## the gas-phase dissociative ionization e⁻ + IrCl3(OH) → IrCl3⁺ + OH + 2 e⁻
B2GP-PLYP-D3(BJ)//ωB97X-D3(BJ) results
remark: not checked against measurements; a ground state's spin is unsure
thermochemical threshold energy at 0 K: 11.79 eV

## dissociative attachment process e + GaH3(PH3) → H⁻ + GaH2(PH3) in the gas phase
ωB97M-V//ωB97X-D3(BJ) results
remark: not checked against measurements
thermochemical threshold energy at 0 K: 2.68 eV